{"formula": "gaseous SiH(NsBu2)⁻", "case": "doublet, anion of: (di-sec-butylamido)hydridosilicon", "xc": "ωB97X-D3(BJ)", "remark": "more diffuse functions might bind the anion more", "zero-point vibrational energy [eV]": 7.064}